[r2SCAN] intermetallic Sr3Au3Ga8 [C2/m, no. 12]: unscreened Drude plasma frequency ħω_p = 3.69 eV, minimum unscreened plasma energy over polarizations = 3.13 eV, lowest bulk plasmon energy = 12.77 eV, plasmonic quality factor −ε1/ε2 at 633 nm = 0.52, absorptance averaged over the solar spectrum in the opaque limit = 33 %, daylight transmittance of a 10 nm film = 22 %
[r2SCAN] titanium copper antimonide TiCuSb [I4/mmm, no. 139]: unscreened Drude plasma frequency ħω_p = 3.42 eV, minimum unscreened plasma energy over polarizations = 2.36 eV, lowest bulk plasmon energy = 16.33 eV, absorptance averaged over the solar spectrum in the opaque limit = 49 %, daylight transmittance of a 10 nm film = 29 %, hyperbolic spectral bandwidth Δ(ħω) = 0.00 eV
[r2SCAN] tantalum phosphide Ta5P4 [I4/m, no. 87]: unscreened Drude plasma frequency ħω_p = 2.54 eV, minimum unscreened plasma energy over polarizations = 2.16 eV, lowest bulk plasmon energy = 21.20 eV, absorptance averaged over the solar spectrum in the opaque limit = 47 %, daylight transmittance of a 10 nm film = 27 %, hyperbolic spectral bandwidth Δ(ħω) = 0.00 eV
[r2SCAN] intermetallic Y3Pt2Sn3 [P-62m, no. 189]: unscreened Drude plasma frequency ħω_p = 4.57 eV, minimum unscreened plasma energy over polarizations = 3.58 eV, lowest bulk plasmon energy = 14.54 eV, plasmonic quality factor −ε1/ε2 at 633 nm = 0.10, absorptance averaged over the solar spectrum in the opaque limit = 38 %, daylight transmittance of a 10 nm film = 27 %
[r2SCAN] intermetallic SrNiRhGa2 [I-4m2, no. 119]: unscreened Drude plasma frequency ħω_p = 4.16 eV, minimum unscreened plasma energy over polarizations = 3.61 eV, lowest bulk plasmon energy = 13.37 eV, plasmonic quality factor −ε1/ε2 at 633 nm = 0.41, absorptance averaged over the solar spectrum in the opaque limit = 40 %, daylight transmittance of a 10 nm film = 31 %
[r2SCAN] intermetallic NdAu2Al2 [P4/nmm, no. 129]: unscreened Drude plasma frequency ħω_p = 5.27 eV, minimum unscreened plasma energy over polarizations = 4.34 eV, lowest bulk plasmon energy = 12.44 eV, plasmonic quality factor −ε1/ε2 at 633 nm = 0.40, absorptance averaged over the solar spectrum in the opaque limit = 39 %, daylight transmittance of a 10 nm film = 39 %
[r2SCAN] intermetallic V5Mo4Al [P4/mmm, no. 123]: unscreened Drude plasma frequency ħω_p = 3.92 eV, minimum unscreened plasma energy over polarizations = 2.05 eV, lowest bulk plasmon energy = 11.71 eV, plasmonic quality factor −ε1/ε2 at 633 nm = 0.06, absorptance averaged over the solar spectrum in the opaque limit = 35 %, daylight transmittance of a 10 nm film = 16 %
[r2SCAN+rVV10] barium copper antimonide BaCuSb2 [Cmcm, no. 63]: unscreened Drude plasma frequency ħω_p = 4.80 eV, minimum unscreened plasma energy over polarizations = 1.26 eV, lowest bulk plasmon energy = 11.59 eV, absorptance averaged over the solar spectrum in the opaque limit = 47 %, daylight transmittance of a 10 nm film = 38 %, hyperbolic spectral bandwidth Δ(ħω) = 0.77 eV
[r2SCAN] intermetallic Sc3Ru2Rh [P4/mmm, no. 123]: unscreened Drude plasma frequency ħω_p = 6.27 eV, minimum unscreened plasma energy over polarizations = 6.08 eV, lowest bulk plasmon energy = 11.12 eV, absorptance averaged over the solar spectrum in the opaque limit = 41 %, daylight transmittance of a 10 nm film = 36 %, hyperbolic spectral bandwidth Δ(ħω) = 0.00 eV
[r2SCAN] ordered ScAs0.5P0.5 [P4/mmm, no. 123]: unscreened Drude plasma frequency ħω_p = 2.45 eV, minimum unscreened plasma energy over polarizations = 2.39 eV, lowest bulk plasmon energy = 0.64 eV, spectral width of the transmission window above the plasmon = 0.00 eV, absorptance averaged over the solar spectrum in the opaque limit = 58 %, daylight transmittance of a 10 nm film = 32 %
[r2SCAN] tungsten aluminum germanide WAl6Ge [Pm-3, no. 200]: unscreened Drude plasma frequency ħω_p = 3.43 eV, lowest bulk plasmon energy = 17.79 eV, absorptance averaged over the solar spectrum in the opaque limit = 42 %, daylight transmittance of a 10 nm film = 13 %, interband ε2 averaged over 800–2500 nm = 25
[r2SCAN] intermetallic Au6Zn8Ga [R-3, no. 148]: unscreened Drude plasma frequency ħω_p = 6.24 eV, minimum unscreened plasma energy over polarizations = 5.55 eV, lowest bulk plasmon energy = 10.98 eV, plasmonic quality factor −ε1/ε2 at 633 nm = 0.43, absorptance averaged over the solar spectrum in the opaque limit = 30 %, daylight transmittance of a 10 nm film = 23 %
[r2SCAN+rVV10] Y8PTe4S3 [R-3m, no. 166]: unscreened Drude plasma frequency ħω_p = 2.84 eV, minimum unscreened plasma energy over polarizations = 1.67 eV, lowest bulk plasmon energy = 16.64 eV, absorptance averaged over the solar spectrum in the opaque limit = 51 %, daylight transmittance of a 10 nm film = 42 %, hyperbolic spectral bandwidth Δ(ħω) = 0.77 eV
[r2SCAN] intermetallic Y2PtGa [P4/mmm, no. 123]: unscreened Drude plasma frequency ħω_p = 4.74 eV, minimum unscreened plasma energy over polarizations = 4.66 eV, lowest bulk plasmon energy = 12.80 eV, plasmonic quality factor −ε1/ε2 at 633 nm = 0.07, absorptance averaged over the solar spectrum in the opaque limit = 43 %, daylight transmittance of a 10 nm film = 31 %
[r2SCAN] intermetallic SrCa2YPt [P4/mmm, no. 123]: unscreened Drude plasma frequency ħω_p = 2.64 eV, minimum unscreened plasma energy over polarizations = 2.45 eV, lowest bulk plasmon energy = 7.89 eV, plasmonic quality factor −ε1/ε2 at 633 nm = 0.46, absorptance averaged over the solar spectrum in the opaque limit = 41 %, daylight transmittance of a 10 nm film = 42 %
[r2SCAN] scandium zirconium tin carbide ScZrSnC [P63mc, no. 186]: unscreened Drude plasma frequency ħω_p = 3.66 eV, minimum unscreened plasma energy over polarizations = 1.11 eV, lowest bulk plasmon energy = 15.34 eV, absorptance averaged over the solar spectrum in the opaque limit = 46 %, daylight transmittance of a 10 nm film = 27 %, hyperbolic spectral bandwidth Δ(ħω) = 0.08 eV